Computed values

* Ca2CoO4 (Pnma): r2SCAN E_form -2.3 eV atom⁻¹
* O3 S1 Te2 (P21): r²SCAN+rVV10 E_form -0.9 eV atom⁻¹
* Sm2Au9Al14 (I4/mmm): r2SCAN E_form -0.6 eV atom⁻¹
* Ni3 Pd1 Sb3 (R-3m): r2SCAN E_form -0.3 eV atom⁻¹
* N2 O6 Ti1 (P21): r²SCAN+U+rVV10 E_form -1.1 eV atom⁻¹
* O5 Sc2 Sn1 (C2/c): r²SCAN+rVV10 E_form -3.1 eV atom⁻¹
* Ba1 Nb2 Ni1 (P4bm): r2SCAN E_form -0.1 eV atom⁻¹
* Cd1 Fe4 O12 V2 (P1): r²SCAN+U E_form -1.9 eV atom⁻¹
* Au3 La1 Ni2 Sb4 (Pm): r²SCAN+rVV10 E_form -0.3 eV atom⁻¹
* Ba1 N2 Nb1 (P4/nmm): r2SCAN E_form -1.1 eV atom⁻¹
* Fe1 In2 Mn1 O6 (P21/c): r2SCAN E_form -1.8 eV atom⁻¹
* (CH6N3)(H2AsO4) (P21/c): HSE06+D3 E_form -0.7 eV atom⁻¹